Simulation summary

[TASK] extra H atom at an interstitial site near the amorphous La2O3/amorphous SiO2 interface, a-La2O3 side, 3.0 Å from interface 2, nearest neighbors 1 La and 1 O (q = +1), 3 La (q = -1) (remark: one site in one model; its depth differs with its charge; the same calculation in HSE06 missed its lab check): transition level above valence band of amorphous La2O3 (+1/-1) = 2.58 eV